First-principles data

| Compound | Space group | Theory | Result | experiment |
|---|---|---|---|---|
| L12 Pd₃La | Pm3̄m | GGA-PBE | density ρ 10.05 g/cm3; energy relative to the most stable decomposition products -64 meV/atom; E_coh per atom 4.64 eV per atom; DOS(E_F) 0.25 per eV per atom | - |
| Ni₃Mg₅Li₂O₁₀ | C2/m | r²SCAN | density ρ 4.42 g/cm3; E_coh per atom 4.90 eV per atom; DOS(E_F) 0.07 per eV per atom | - |
| orthorhombic SnCsBr₃ | - | r2SCAN+rVV10 | density ρ 4.33 g/cm3; energy relative to the most stable decomposition products 1 meV/atom; E_coh per atom 3.09 eV per atom | - |
| TlZnY₂ | Fm3̄m | r²SCAN | density ρ 7.45 g/cm3; energy relative to the most stable decomposition products 66 meV/atom; E_coh per atom 3.37 eV per atom; DOS(E_F) 0.75 per eV per atom | - |
| Li2Ba | I41/amd | r²SCAN | density ρ 2.12 g/cm3; DOS(E_F) 0.73 per eV per atom | - |
| TaCs₃S₄ | P2₁3 | r2SCAN+rVV10 | density ρ 4.09 g/cm3; energy relative to the most stable decomposition products 29 meV/atom; E_coh per atom 4.39 eV per atom | - |
| Tl3TaTe4 | I-43m | r2SCAN+rVV10 | density ρ 7.61 g/cm3; energy relative to the most stable decomposition products 14 meV/atom; E_coh per atom 3.53 eV per atom | - |
| AlCo₂Si₂ | P3̄m1 | r²SCAN | density ρ 5.53 g/cm3; energy relative to the most stable decomposition products 15 meV/atom; E_coh per atom 4.94 eV per atom; DOS(E_F) 0.26 per eV per atom | - |
| hexagonal FeCuO₂ | - | r²SCAN | density ρ 5.55 g/cm3; energy relative to the most stable decomposition products 29 meV/atom; E_coh per atom 4.78 eV per atom | FeCuO2 (delafossite, R-3m): density 5.41 g/cm³ |
| LiNaCO₃ | P1 | r²SCAN | density ρ 2.33 g/cm3; energy relative to the most stable decomposition products -4 meV/atom; E_coh per atom 5.09 eV per atom | - |
| PdAuF5 | P-1 | r²SCAN | density ρ 6.26 g/cm3; E_coh per atom 2.98 eV per atom | - |
| TaTi₂Si₆ | Cmcm | r²SCAN | density ρ 5.72 g/cm3; E_coh per atom 5.49 eV per atom; DOS(E_F) 0.341 per eV per atom | - |
| AlCoLiF₆ | P312 | r2SCAN+U | density ρ 3.81 g/cm3; energy relative to the most stable decomposition products 7 meV/atom | - |
| ordered EuI₁.₅Cl₀.₅ | Pmc2₁ | r2SCAN+rVV10 | density ρ 6.03 g/cm3; energy relative to the most stable decomposition products 29 meV/atom; E_coh per atom 3.83 eV per atom | - |
| NdP₅ | P2₁/m | r²SCAN | density ρ 3.84 g/cm3; energy relative to the most stable decomposition products -32 meV/atom | - |
| TaBaRbSe₄ | P2₁/m | GGA-PBE | density ρ 4.68 g/cm3; energy relative to the most stable decomposition products -126 meV/atom; E_coh per atom 4.38 eV per atom | - |